Te on C's site in 4H-SiC [P63mc] (4H polytype, quasi-cubic (k) C site, neutral, 1e20 defects/cm³) was studied in PBEsol (partly with r²SCAN force constants) + T-matrix and Boltzmann transport (remark: the same calculation in r2SCAN missed its lab check; from a small supercell, whose images affect the defect strongly), where its mean phonon-defect scattering rate (2 THz) equals 4.4 ns⁻¹, its mean phonon-defect scattering rate (3 THz) equals 310 ns⁻¹, its mean phonon-defect scattering rate (4 THz) equals 410 ns⁻¹, its mean phonon-defect scattering rate (6 THz) equals 61 ns⁻¹, its mean phonon-defect scattering rate (8 THz) equals 120 ns⁻¹ and its mean phonon-defect scattering rate (12 THz) equals 130 ns⁻¹.

Within PBEsol (partly with r²SCAN force constants) + T-matrix and Boltzmann transport, a beryllium substitutional on indium (BeIn) in InAs (N_defect = 1e20 cm^-3, charge state -1, free-carrier scattering omitted) (remark: the same calculation in r2SCAN missed its lab check on dopants that give free carriers; the defect's scattering is probably a little low; the host's gap nearly or wholly closes in this functional) is found to have a mean phonon-defect scattering rate (0.5 THz) of 0.11 ns⁻¹, a mean phonon-defect scattering rate (1 THz) of 3.2 ns⁻¹, a mean phonon-defect scattering rate (1.5 THz) of 41 ns⁻¹ and a mean phonon-defect scattering rate (2 THz) of 57 ns⁻¹.

Interstitial H in zinc-blende AlAs [F-43m] (charge -1, no free-carrier scattering, 1e20 defects/cm³) was studied in r²SCAN + T-matrix and Boltzmann transport (remark: this method missed its lab check on dopants that give free carriers; the defect's scattering is probably a little low), where its mean phonon-defect scattering rate (0.5 THz) equals 0.013 ns⁻¹, its mean phonon-defect scattering rate (1 THz) equals 0.24 ns⁻¹, its mean phonon-defect scattering rate (1.5 THz) equals 1.7 ns⁻¹, its mean phonon-defect scattering rate (2 THz) equals 15 ns⁻¹, its mean phonon-defect scattering rate (3 THz) equals 71 ns⁻¹ and its mean phonon-defect scattering rate (4 THz) equals 46 ns⁻¹.

Na on Sn's site in rutile SnO2 [P42/mnm] (charge -3, no free-carrier scattering, 1e20 defects/cm³) was studied in HSE06 (partly with r²SCAN force constants) + T-matrix and Boltzmann transport (remark: the same calculation in r2SCAN missed its lab check on dopants that give free carriers; the defect's scattering is probably a little low; the change in the bonds probably reaches beyond the atoms calculated), where its mean phonon-defect scattering rate (1.5 THz) equals 1.7 ns⁻¹, its mean phonon-defect scattering rate (2 THz) equals 5.4 ns⁻¹, its mean phonon-defect scattering rate (3 THz) equals 53 ns⁻¹, its mean phonon-defect scattering rate (4 THz) equals 88 ns⁻¹, its mean phonon-defect scattering rate (6 THz) equals 170 ns⁻¹ and its mean phonon-defect scattering rate (8 THz) equals 110 ns⁻¹.

Within PBEsol (partly with r²SCAN force constants) + T-matrix and Boltzmann transport, a substitutional germanium dopant (GeSi) in Si (defect conc. 1E20/cm³, charge 0) (remark: the same calculation in r2SCAN missed its lab check) is found to have a mean phonon-defect scattering rate (1 THz) of 0.093 ns⁻¹, a mean phonon-defect scattering rate (1.5 THz) of 0.61 ns⁻¹, a mean phonon-defect scattering rate (2 THz) of 3.1 ns⁻¹, a mean phonon-defect scattering rate (3 THz) of 110 ns⁻¹, a mean phonon-defect scattering rate (4 THz) of 54 ns⁻¹ and a mean phonon-defect scattering rate (6 THz) of 38 ns⁻¹.

The hydrogen interstitial (H_i) in AlN (N_defect = 1e20 cm^-3, charge state -1, free-carrier scattering omitted) was studied in HSE06 (partly with r²SCAN force constants) + T-matrix and Boltzmann transport (remark: the same calculation in r2SCAN missed its lab check on dopants that give free carriers; the defect's scattering is probably a little low), where its mean phonon-defect scattering rate (2 THz) equals 0.17 ns⁻¹, its mean phonon-defect scattering rate (3 THz) equals 0.79 ns⁻¹, its mean phonon-defect scattering rate (4 THz) equals 2.2 ns⁻¹, its mean phonon-defect scattering rate (6 THz) equals 9.7 ns⁻¹, its mean phonon-defect scattering rate (8 THz) equals 45 ns⁻¹ and its mean phonon-defect scattering rate (12 THz) equals 36 ns⁻¹.

Within r²SCAN + T-matrix and Boltzmann transport, an aluminum substitutional on silicon (AlSi) in zinc-blende GeSi (ordered model, q = -1, n_def = 1×10²⁰ cm⁻³, without phonon-carrier scattering) (remark: this method missed its lab check on dopants that give free carriers; the change in the bonds probably reaches beyond the atoms calculated; the real, disordered material conducts heat much less well) is found to have a mean phonon-defect scattering rate (0.5 THz) of 0.0026 ns⁻¹, a mean phonon-defect scattering rate (1 THz) of 0.044 ns⁻¹, a mean phonon-defect scattering rate (1.5 THz) of 0.26 ns⁻¹, a mean phonon-defect scattering rate (2 THz) of 1.3 ns⁻¹, a mean phonon-defect scattering rate (3 THz) of 28 ns⁻¹ and a mean phonon-defect scattering rate (4 THz) of 19 ns⁻¹.

Within r²SCAN + T-matrix and Boltzmann transport, an yttrium substitutional on zinc (YZn) in ZnInGaO4 [R3m, No. 160] (ordered model, q = +1, n_def = 1×10²⁰ cm⁻³, without phonon-carrier scattering) (remark: this method missed its lab check on dopants that give free carriers; the defect's scattering is probably a little low; the real, disordered material conducts heat much less well) is found to have a mean phonon-defect scattering rate (0.5 THz) of 0.044 ns⁻¹, a mean phonon-defect scattering rate (1 THz) of 0.65 ns⁻¹, a mean phonon-defect scattering rate (1.5 THz) of 5.7 ns⁻¹, a mean phonon-defect scattering rate (2 THz) of 21 ns⁻¹, a mean phonon-defect scattering rate (3 THz) of 63 ns⁻¹ and a mean phonon-defect scattering rate (4 THz) of 22 ns⁻¹.

Within PBEsol (partly with r²SCAN force constants) + T-matrix and Boltzmann transport, a molybdenum substitutional on gallium (MoGa) in GaN (charge state +1, 2 unpaired electrons, free-carrier scattering neglected, defect concentration 1 × 10²⁰ cm⁻³) (remark: the same calculation in r2SCAN missed its lab check on dopants that give free carriers; the defect's scattering is probably a little low; leaves out scattering by the defect's spin or reorientation; from a small supercell, whose images affect the defect strongly) is found to have a mean phonon-defect scattering rate (1 THz) of 0.083 ns⁻¹, a mean phonon-defect scattering rate (1.5 THz) of 0.50 ns⁻¹, a mean phonon-defect scattering rate (2 THz) of 2.3 ns⁻¹, a mean phonon-defect scattering rate (3 THz) of 70 ns⁻¹, a mean phonon-defect scattering rate (4 THz) of 64 ns⁻¹ and a mean phonon-defect scattering rate (6 THz) of 32 ns⁻¹.

Within HSE06 (partly with r²SCAN force constants) + T-matrix and Boltzmann transport, a selenium substitutional on oxygen (SeO) in ZnO (defect conc. 1E20/cm³, charge 0) (remark: the same calculation in r2SCAN missed its lab check; the longest shear waves are probably too slow) is found to have a mean phonon-defect scattering rate (0.5 THz) of 0.024 ns⁻¹ and a mean phonon-defect scattering rate (1 THz) of 0.57 ns⁻¹.

The hydrogen interstitial (H_i) in MgO (N_defect = 1e20 cm^-3, charge state +1, free-carrier scattering omitted) was studied in r²SCAN + T-matrix and Boltzmann transport (remark: this method missed its lab check on dopants that give free carriers; the defect's scattering is probably a little low), where its mean phonon-defect scattering rate (2 THz) equals 1.4 ns⁻¹, its mean phonon-defect scattering rate (3 THz) equals 8.7 ns⁻¹, its mean phonon-defect scattering rate (4 THz) equals 35 ns⁻¹, its mean phonon-defect scattering rate (6 THz) equals 120 ns⁻¹, its mean phonon-defect scattering rate (8 THz) equals 88 ns⁻¹ and its mean phonon-defect scattering rate (12 THz) equals 120 ns⁻¹.

Within HSE06 (partly with r²SCAN force constants) + T-matrix and Boltzmann transport, a substitutional manganese dopant in diamond (C) (defect charge -1, concentration 1e20 cm⁻³, carrier-phonon scattering not included) (remark: the same calculation in r2SCAN missed its lab check on dopants that give free carriers; from a small supercell, whose images affect the defect strongly) is found to have a mean phonon-defect scattering rate (4 THz) of 1.0 ns⁻¹, a mean phonon-defect scattering rate (6 THz) of 10 ns⁻¹, a mean phonon-defect scattering rate (8 THz) of 250 ns⁻¹, a mean phonon-defect scattering rate (12 THz) of 97 ns⁻¹, a mean phonon-defect scattering rate (16 THz) of 130 ns⁻¹ and a mean phonon-defect scattering rate (24 THz) of 110 ns⁻¹.

A substitutional cadmium dopant (CdGe) in Ge (N_defect = 1e20 cm^-3, charge state -2, free-carrier scattering omitted) was studied in PBEsol (partly with r²SCAN force constants) + T-matrix and Boltzmann transport (remark: the same calculation in r2SCAN missed its lab check on dopants that give free carriers; the host's gap nearly or wholly closes in this functional; sensitive to a small gap between the defect's levels), where its mean phonon-defect scattering rate (0.5 THz) equals 0.088 ns⁻¹, its mean phonon-defect scattering rate (1 THz) equals 2.4 ns⁻¹, its mean phonon-defect scattering rate (1.5 THz) equals 150 ns⁻¹, its mean phonon-defect scattering rate (2 THz) equals 97 ns⁻¹, its mean phonon-defect scattering rate (3 THz) equals 59 ns⁻¹ and its mean phonon-defect scattering rate (4 THz) equals 5.7 ns⁻¹.

Within HSE06 (partly with r²SCAN force constants) + T-matrix and Boltzmann transport, V_N in β-Si3N4 (defect conc. 1E20/cm3, N site (Wyckoff 6h), net charge +1, excl. carrier scattering of phonons) (remark: the same calculation in r2SCAN missed its lab check on dopants that give free carriers; the defect's scattering is probably a little low; this method makes the pure crystal's conductivity far too high; a lower structure may have been missed; this charge state may not be the stable one) is found to have a mean phonon-defect scattering rate (2 THz) of 2.4 ns⁻¹, a mean phonon-defect scattering rate (3 THz) of 150 ns⁻¹, a mean phonon-defect scattering rate (4 THz) of 47 ns⁻¹, a mean phonon-defect scattering rate (6 THz) of 92 ns⁻¹, a mean phonon-defect scattering rate (8 THz) of 97 ns⁻¹ and a mean phonon-defect scattering rate (12 THz) of 110 ns⁻¹.

Within HSE06 (partly with r²SCAN force constants) + T-matrix and Boltzmann transport, As on O's site in β-Ga2O3 [C2/m] (threefold (two tetrahedral Ga neighbors) O site, charge -1, As relaxed off the site, no free-carrier scattering, 1e20 defects/cm³) (remark: the same calculation in r2SCAN missed its lab check on dopants that give free carriers; the defect's scattering is probably a little low) is found to have a mean phonon-defect scattering rate (1.5 THz) of 12 ns⁻¹, a mean phonon-defect scattering rate (2 THz) of 86 ns⁻¹, a mean phonon-defect scattering rate (3 THz) of 130 ns⁻¹, a mean phonon-defect scattering rate (4 THz) of 140 ns⁻¹ and a mean phonon-defect scattering rate (6 THz) of 110 ns⁻¹.

A phosphorus substitutional on gallium (PGa) in GaAs (charge state +1, 1 unpaired electron, free-carrier scattering neglected, defect concentration 1 × 10²⁰ cm⁻³) was studied in HSE06 (partly with r²SCAN force constants) + T-matrix and Boltzmann transport (remark: the same calculation in r2SCAN missed its lab check on dopants that give free carriers; the defect's scattering is probably a little low; leaves out scattering by the defect's spin or reorientation; from a small supercell, whose images affect the defect strongly), where its mean phonon-defect scattering rate (0.5 THz) equals 0.70 ns⁻¹, its mean phonon-defect scattering rate (1 THz) equals 30 ns⁻¹, its mean phonon-defect scattering rate (1.5 THz) equals 200 ns⁻¹, its mean phonon-defect scattering rate (2 THz) equals 93 ns⁻¹, its mean phonon-defect scattering rate (3 THz) equals 49 ns⁻¹ and its mean phonon-defect scattering rate (4 THz) equals 29 ns⁻¹.

Within PBEsol (partly with r²SCAN force constants) + T-matrix and Boltzmann transport, As on In's site in wurtzite InN [P63mc] (charge +2, no free-carrier scattering, 1e20 defects/cm³) (remark: the same calculation in r2SCAN missed its lab check on dopants that give free carriers; the defect's scattering is probably a little low; the host's gap nearly or wholly closes in this functional) is found to have a mean phonon-defect scattering rate (0.5 THz) of 0.012 ns⁻¹, a mean phonon-defect scattering rate (1 THz) of 0.20 ns⁻¹, a mean phonon-defect scattering rate (1.5 THz) of 1.1 ns⁻¹, a mean phonon-defect scattering rate (2 THz) of 4.8 ns⁻¹, a mean phonon-defect scattering rate (3 THz) of 40 ns⁻¹ and a mean phonon-defect scattering rate (4 THz) of 63 ns⁻¹.

Cu on Ga's site in zinc-blende GaP [F-43m] (charge -2, no free-carrier scattering, 1e20 defects/cm³) was studied in HSE06 (partly with r²SCAN force constants) + T-matrix and Boltzmann transport (remark: the same calculation in r2SCAN missed its lab check on dopants that give free carriers; the defect's scattering is probably a little low; the change in the bonds probably reaches beyond the atoms calculated), where its mean phonon-defect scattering rate (0.5 THz) equals 0.0038 ns⁻¹, its mean phonon-defect scattering rate (1 THz) equals 0.062 ns⁻¹, its mean phonon-defect scattering rate (1.5 THz) equals 0.37 ns⁻¹, its mean phonon-defect scattering rate (2 THz) equals 1.7 ns⁻¹ and its mean phonon-defect scattering rate (3 THz) equals 19 ns⁻¹.

A fluorine substitutional on antimony (FSb) in GaSb (charge state 0, off-center F resembling a vacancy-interstitial pair, defect density 1e20 cm⁻³) was studied in HSE06 (partly with r²SCAN force constants) + T-matrix and Boltzmann transport (remark: the same calculation in r2SCAN missed its lab check; from a small supercell, whose images affect the defect strongly), where its mean phonon-defect scattering rate (0.5 THz) equals 0.32 ns⁻¹, its mean phonon-defect scattering rate (1 THz) equals 7.1 ns⁻¹, its mean phonon-defect scattering rate (1.5 THz) equals 52 ns⁻¹, its mean phonon-defect scattering rate (2 THz) equals 82 ns⁻¹ and its mean phonon-defect scattering rate (3 THz) equals 120 ns⁻¹.

Mg on B's site in zinc-blende BP [F-43m] (charge -1, no free-carrier scattering, 1e20 defects/cm³) was studied in HSE06 (partly with r²SCAN force constants) + T-matrix and Boltzmann transport (remark: the same calculation in r2SCAN missed its lab check on dopants that give free carriers), where its mean phonon-defect scattering rate (1.5 THz) equals 0.15 ns⁻¹, its mean phonon-defect scattering rate (2 THz) equals 0.53 ns⁻¹, its mean phonon-defect scattering rate (3 THz) equals 4.1 ns⁻¹, its mean phonon-defect scattering rate (4 THz) equals 170 ns⁻¹, its mean phonon-defect scattering rate (6 THz) equals 96 ns⁻¹ and its mean phonon-defect scattering rate (8 THz) equals 160 ns⁻¹.

The lithium interstitial (Li_i) in alpha-Al2O3 (N_defect = 1e20 cm^-3, charge state +1, free-carrier scattering omitted) was studied in PBEsol (partly with r²SCAN force constants) + T-matrix and Boltzmann transport (remark: the same calculation in r2SCAN missed its lab check on dopants that give free carriers; the defect's scattering is probably a little low), where its mean phonon-defect scattering rate (2 THz) equals 0.11 ns⁻¹, its mean phonon-defect scattering rate (3 THz) equals 0.57 ns⁻¹, its mean phonon-defect scattering rate (4 THz) equals 1.9 ns⁻¹, its mean phonon-defect scattering rate (6 THz) equals 19 ns⁻¹, its mean phonon-defect scattering rate (8 THz) equals 75 ns⁻¹ and its mean phonon-defect scattering rate (12 THz) equals 110 ns⁻¹.

Within HSE06 (partly with r²SCAN force constants) + T-matrix and Boltzmann transport, a chlorine substitutional on nitrogen (ClN) in BN [F-43m, No. 216] (N_defect = 1e20 cm^-3, charge state +2, free-carrier scattering omitted) (remark: the same calculation in r2SCAN missed its lab check on dopants that give free carriers; the defect's scattering is probably a little low; from a small supercell, whose images affect the defect strongly) is found to have a mean phonon-defect scattering rate (3 THz) of 0.10 ns⁻¹, a mean phonon-defect scattering rate (4 THz) of 0.35 ns⁻¹, a mean phonon-defect scattering rate (6 THz) of 2.3 ns⁻¹, a mean phonon-defect scattering rate (8 THz) of 12 ns⁻¹, a mean phonon-defect scattering rate (12 THz) of 220 ns⁻¹ and a mean phonon-defect scattering rate (16 THz) of 110 ns⁻¹.

N on P's site in zinc-blende AlP [F-43m] (neutral, 1e20 defects/cm³) was studied in PBEsol (partly with r²SCAN force constants) + T-matrix and Boltzmann transport (remark: the same calculation in r2SCAN missed its lab check), where its mean phonon-defect scattering rate (1 THz) equals 0.033 ns⁻¹, its mean phonon-defect scattering rate (1.5 THz) equals 0.25 ns⁻¹, its mean phonon-defect scattering rate (2 THz) equals 1.3 ns⁻¹, its mean phonon-defect scattering rate (3 THz) equals 14 ns⁻¹, its mean phonon-defect scattering rate (4 THz) equals 58 ns⁻¹ and its mean phonon-defect scattering rate (6 THz) equals 170 ns⁻¹.

Within r²SCAN + T-matrix and Boltzmann transport, a titanium substitutional on hafnium (TiHf) in m-HfO2 (defect conc. 1E20/cm³, charge 0) (remark: this method missed its lab check; the host's anharmonic force constants fit less well than usual) is found to have a mean phonon-defect scattering rate (1.5 THz) of 1.1 ns⁻¹, a mean phonon-defect scattering rate (2 THz) of 3.1 ns⁻¹, a mean phonon-defect scattering rate (3 THz) of 14 ns⁻¹, a mean phonon-defect scattering rate (4 THz) of 32 ns⁻¹, a mean phonon-defect scattering rate (6 THz) of 51 ns⁻¹ and a mean phonon-defect scattering rate (8 THz) of 83 ns⁻¹.

Within HSE06 (partly with r²SCAN force constants) + T-matrix and Boltzmann transport, a carbon substitutional on oxygen (CO) in bixbyite In2O3 [Ia-3, No. 206] (charge state -1, 1 unpaired electron, free-carrier scattering neglected, defect concentration 1 × 10²⁰ cm⁻³) (remark: the same calculation in r2SCAN missed its lab check on dopants that give free carriers; the defect's scattering is probably a little low; leaves out scattering by the defect's spin or reorientation; the change in the bonds probably reaches beyond the atoms calculated) is found to have a mean phonon-defect scattering rate (0.5 THz) of 0.028 ns⁻¹, a mean phonon-defect scattering rate (1 THz) of 0.44 ns⁻¹, a mean phonon-defect scattering rate (1.5 THz) of 2.4 ns⁻¹, a mean phonon-defect scattering rate (2 THz) of 8.9 ns⁻¹, a mean phonon-defect scattering rate (3 THz) of 42 ns⁻¹ and a mean phonon-defect scattering rate (4 THz) of 43 ns⁻¹.